First-principles data

F_O defect in amorphous Ga$_{2}$O$_{3}$, at an O site originally bonded to Ga at 1.82 Å, Ga at 1.91 Å, Ga at 1.95 Å | HSE06 (relaxed in HSE06) (remark: a learned potential made the glass; not checked against measurements; one site in one model) | reaction energy ΔE for V_O (charge 0) + ½F$_{2}$ → filled site (charge +1) with E$_{F}$ at the conduction band minimum (negative if favourable) -4.00 eV | reaction energy ΔE for V_O (charge +2) + ½F$_{2}$ → filled site (charge +1) with E$_{F}$ at the conduction band minimum (negative if favourable) -5.02 eV